Calculated properties

amorphous Sc0.6Si0.4O1.03N0.44 on SiGe3
functional: DFT (r2SCAN)
remark: a learned potential made the glass; this method failed its lab check
insulator density: 3.230 g/cm³
insulator's optical permittivity: 3.908

anti-bixbyite Mg3P2 (100) deposited on tetragonal Cu2ZnGeS4 (001)
functional: r²SCAN+rVV10 with HSE06 band edges
valence offset (film less substrate): -0.44 eV
conduction offset (film less substrate): 0.13 eV

Rh/GaN (10-10)
functional: r²SCAN with HSE06 band edges
remark: this method failed its lab check
electron barrier: 1.58 eV
hole barrier: 1.57 eV

P4/ncc Sr3SiO5(101) on P42/mnm SnO2(110)
functional: r²SCAN+rVV10
work of separation: 1.69 J/m²
shortest distance across: 1.96 Å
interface dipole: -1.85 eV

I4/mmm ZrAl3(001) on F-43m BAs(110)
functional: r²SCAN+rVV10
shortest distance across: 2.34 Å
interface dipole: -0.59 eV

Nb5Si3/3C-SiC (001)
functional: r²SCAN with HSE06 band edges
remark: this method failed its lab check
electron barrier: 0.46 eV
hole barrier: 1.77 eV

junction between MgS0.4375Te0.5625 and Zn0.9375Mg0.0625Se0.4375Te0.5625 on a (001) GaSb substrate
functional: HSE06 with spin–orbit coupling
electron barrier from the first layer into the second: -0.439 eV
hole barrier from the first layer into the second: -0.704 eV
calculated first layer's gap: 2.893 eV
calculated second layer's gap: 1.751 eV

3C-SiC with an a-Hf0.8Al0.2O1.9 overlayer
functional: DFT (r2SCAN)
remark: a learned potential made the glass; this method failed its lab check
insulator density: 7.823 g/cm³
insulator's optical permittivity: 3.777